Calculated properties

crystal  space group  system  method  remark  result
4H-SiC  P63mc  interstitial Au, 4H polytype, charge +2, spin 1/2, about Cs symmetry, nucleus: Si with 4 C at 1.84 to 1.90 Å, 1 Au at 2.31 Å and 5 Si at 2.40 to 2.49 Å, part of the defect, 3.72 Å from the atom with the most spin  DFT-HSE06  -  ∫(ρ↑ − ρ↓) dV over the atom's Voronoi cell 0.021 electrons; integrated s spin density inside the atomic PAW sphere 0.002 electrons; N_p↑ − N_p↓ in the atom's PAW sphere 0.003 electrons; d-projected spin magnetization within the atom's PAW sphere 0.002 electrons
monoclinic HfO2  P21/c  Si on Hf's site next to Ti on Hf's site, charge -1, spin 1/2, about C1 symmetry, nucleus: Hf with 7 O at 2.06 to 2.24 Å, 3.34 Å from the atom with the most spin  DFT-HSE06  -  ∫(ρ↑ − ρ↓) dV over the atom's Voronoi cell 0.001 electrons; d-projected spin magnetization within the atom's PAW sphere 0.001 electrons
Si (silicon)  -  Pt at a substitutional site paired with Se at a substitutional site, charge 0, spin 1, about C3v symmetry, nucleus: Si with 4 Si at 2.35 to 2.36 Å, 6.0 Å from the atom with the most spin, mean of 3 alike  r2SCAN on HSE06 geometries  the ground state is unsure; sensitive to the k-mesh  ∫(ρ↑ − ρ↓) dV over the atom's Voronoi cell 0.014 electrons